Computed values

## cerium plutonium oxide Ce4Pu3O12 (P-1, triclinic)
r2SCAN+U results
enthalpy of formation: -3.71 eV/atom

## thallium bismuth chloride TlBi2Cl7 (P-1, triclinic)
r2SCAN+rVV10 results
enthalpy of formation: -1.25 eV/atom

## Nb5B2As (I4/mcm)
DFT-r2SCAN results
enthalpy of formation: -0.75 eV/atom

## Ba-Mg-Ag-Al compound BaMgAgAl (R3m, rhombohedral)
DFT-r2SCAN results
enthalpy of formation: -0.18 eV/atom